Calculated properties

Within DFT (r2SCAN), Ga interstitial in a-Ti37Al27C36 (relaxed from the largest voids, mean over sites) (remark: a learned potential made the glass) is found to have a magnetic moment of Ga (at the easiest hop's saddle) of 0.0 μB and a distance from Ga to its nearest atom (at the easiest hop's saddle) of 2.37 Å.